When the gas-phase protolysis Rh(NH2)2F4 + NH3 → Rh(NH2)3F3 + HF is calculated with PW6B95-D3(BJ)//ωB97X-D3(BJ) (remark: the same calculation in ωB97M-V missed its lab check on transition metals' reaction enthalpies; spin-contaminated), the ΔH<sub>r</sub>(T = 298 K) is -32.8 kJ/mol.

We ran r2SCAN on HSE06 geometries on a Zr–La defect pair (ZrAl–LaAl) in alpha-Al<sub>2</sub>O<sub>3</sub> (R-3c, rhombohedral) (charge +2, spin 1/2, about C1 symmetry, nucleus: Al with 6 O at 1.77 to 2.24 Å, 2.24 Å from the atom with the most spin) (remark: the isotropic part lacks core polarization) and found that its ²⁷Al isotropic hyperfine coupling constant is -15.3 MHz and its ²⁷Al anisotropic hyperfine constant b (A∥ = a + 2b) is 0.35 MHz.

We ran HSE06 on a Si dangling bond (backed by two Si and one Ge) with Sb in place of the Si near the interface of SiO2 on Si0.5Ge0.5(001) strained to Si (0.8 Å into the Si0.5Ge0.5 from interface 2) (remark: one site in one model) and found that its integrated spin density in charge state 0 is 0.00 μ_B, its Sb–Si bond length, the shortest bond of the Sb atom, in charge state 0 is 2.608 Å and its net atomic charge on the Sb atom from IAO population analysis, charge state 0 is 0.11 e.

We ran r2SCAN-D4//ωB97X-D3(BJ) on the reactant complex of the gas-phase ligand exchange TaHI4 + BH3 → TaH2I3 + BH2I (singlet) (remark: not checked against measurements) and found that its ΔH_298 with respect to the isolated reactants is -140.0 kJ/mol.

When the reaction H(g) → H(surface) on H/Mo(100) with 2.5 H atoms nm⁻² adsorbed on the originally clean surface (0.79 nm² cell) is calculated with r2SCAN+rVV10 (remark: this method missed its lab check; r2SCAN+rVV10's magnetism here may be an artefact), the average ΔE of reaction over the coverage range from zero to the present coverage is -3.19 eV.

We ran PBEsol ΔSCF on r2SCAN+rVV10 geometries on an F atom (bonded to C, and to Hf of the surface) of intact adsorbed CHF3 on amorphous HfO<sub>2</sub> with a surface fluorine density of 6.7 nm⁻² (coverage 0.84 per nm²) (remark: not checked against measurements; one small patch, and a learned potential made the glass; the surface is metastable, as it has a lower form) and found that its F 1s binding energy shift relative to F bonded to C in gas-phase CHF<sub>3</sub> is -0.43 eV.

We ran r2SCAN+rVV10 + harmonic transition-state theory on rescaled r2SCAN geometries and vibrations on migration of the C interstitial in tetragonal RuO<sub>2</sub> (P4<sub>2</sub>/mnm, tetragonal) (in the fastest direction, along [001]) (remark: not checked against measurements; run without spin, though r2SCAN would give the crystal moments; one hop wasn't confirmed by a DFT saddle, so a barrier may be higher; most of the impurity would be trapped at vacancies, so a measured diffusivity would be lower) and found that its log10 of the diffusion coefficient in m²/s at 100 °C is -20.9, its log10 of the diffusion coefficient in m²/s at 400 °C is -14.7, its log10 of the diffusion coefficient in m²/s at 800 °C is -11.9, its activation energy for diffusion from the Arrhenius slope at 400 °C is 1.02 eV and its common logarithm of the diffusion frequency factor D₀ in m²/s at 400 °C is -7.1.

We ran r²SCAN on a Cu–C defect pair (Cu<sub>i</sub>–C<sub>O</sub>) in low quartz (SiO<sub>2</sub>) (net spin 1 μB at charge 0 and 0 μB at charge -1, in a metastable form at charge 0) (remark: one vibration describes it poorly; such values missed their lab check) and found that its Huang-Rhys parameter for charge state 0, from the relaxed geometry of charge state -1 is 30, its effective phonon energy ħΩ in charge state 0, along the 0/-1 configuration coordinate is 29 meV, its Huang-Rhys parameter for charge state -1, from the relaxed geometry of charge state 0 is 34, its effective phonon energy ħΩ in charge state -1, along the 0/-1 configuration coordinate is 28 meV, its emission linewidth at 0 K for electron capture by the 0 charge state is 0.49 eV and its emission FWHM at 0 K for hole capture in charge state -1 is 0.49 eV.

We ran r2SCAN+rVV10 on the reaction Si-O + HF → Si-F + H-O of one molecule with one Si-O bond in a-La<sub>2</sub>Si<sub>2</sub>O<sub>7</sub> (at one 1.66 Å bond picked as typical, with the attacked Si bonded to 4 O, and the leaving O to 2 Si at an angle of 118° to the bond, in the product) (remark: a learned potential made the glass; other bonds change too; the attacked bond doesn't fully break) and found that its Si(attacked)–O(leaving) distance is 1.78 Å, its distance between the attacked Si and the F of the molecule is 1.86 Å, its r(F_mol···H_transferred) is 2.15 Å and its distance between the leaving O and the transferred H is 1.02 Å.

When randomly placed Ga atoms on Rh sites in Rh (Fm-3m) (12.0 per 100 lattice sites, atoms at rest, averaged over directions) is calculated with LDA + Kubo-Greenwood on PBEsol geometries, the ρ<sub>res</sub> is 40.8 μΩ·cm and the specific residual resistivity of the defects ρ<sub>0</sub>/c is 3.4 μΩ cm per % of sites.

We ran rev-vdW-DF2 on the reaction 13/5 Ti5Si3(s) + SiH4(g) → 11/5 Ti5Si4(s) + 2 TiH2(s) (remark: not checked against measurements) and found that its electronic energy of reaction is -3.05 eV, its free energy change of the reaction at 200 °C, 1 bar of each gas is -1.99 eV, its free energy change of the reaction at 300 °C, 1 bar of each gas is -1.78 eV and its free energy change of the reaction at 400 °C, 1 bar of each gas is -1.58 eV.

We ran RPBE//rev-vdW-DF2 on the reaction Hf(HN(CH3)2)(N(CH3)2)CpN* → Hf(N(CH3)2)CpN* + HN(CH3)2* on Hf/N-terminated HfN(100) (remark: this method puts whole depositions too far uphill) and found that its reaction energy with each species adsorbed separately is -0.67 eV.